First-principles data

YHfInGa [F-43m] / r2SCAN / density 8.451 g/cm³ / mean distance to the nearest neighbour 3.067 Å / lattice constant a 7.082 Å / mean distance from the Hf site to its 8 nearest neighbours 3.067 Å
Ga4Al2P5Sb [P3m1] / r2SCAN / density 3.886 g/cm³ / mean distance to the nearest neighbour 2.390 Å / lattice constant a 3.926 Å / lattice constant c 19.52 Å / mean distance from the P site to its 4 nearest neighbours 2.388 Å
In2S2Te [I41md] / r2SCAN (remark: doubtful: two programs disagree under PBEsol) / density 4.348 g/cm³
Ca2BiBr [R-3m] / HSE06 / density 4.580 g/cm³ / mean distance to the nearest neighbour 3.174 Å / lattice constant a 4.640 Å / lattice constant c 21.52 Å / mean distance from the Br site to its 6 nearest neighbours 3.337 Å
In5As3S2O [Pmm2] / r2SCAN / density 4.730 g/cm³ / mean distance to the nearest neighbour 2.398 Å / lattice constant a 4.208 Å / lattice constant b 12.16 Å / lattice constant c 6.029 Å / mean distance from S to its 2 nearest neighbours 2.526 Å
cubic MgTi2O4, (110) biaxial strain, ε = +2% / r2SCAN / density 3.970 g/cm³ / mean distance to the nearest neighbour 1.994 Å / shortest distance from O to its first shell of neighbours 1.968 Å / longest distance from O to its first shell of neighbours 2.066 Å / strain normal to the (110) plane -2.039 % [measured: unstrained MgTi2O4 (spinel, Fd-3m): density 4.05 g/cm³ (pycnometry)]
InHF2 [C2/m] / PBEsol / density 3.431 g/cm³ / mean distance to the nearest neighbour 1.547 Å / mean distance from In to its 6 nearest neighbours 2.747 Å
W4Rh [I4/m] / r2SCAN / density 17.84 g/cm³ / mean distance to the nearest neighbour 2.705 Å / lattice constant a 6.999 Å / lattice constant c 3.185 Å / mean distance from the W site to its 8 nearest neighbours 2.718 Å